Calculated properties

BaBe2Si2O7 (Pmn21) | r²SCAN+rVV10 | magnetic moment 0.0 Bohr magnetons per atom
Sr2FeIrO6 (P-1) | r2SCAN | magnetic moment 0.7 Bohr magnetons per atom
Ag2CuAsSe4 (I-42m) | r2SCAN | magnetic moment 0.0 Bohr magnetons per atom
Ni16Mn6As7 (Fm-3m) | r2SCAN (remark: the magnetic order is undecided) | magnetic moment 0.9 Bohr magnetons per atom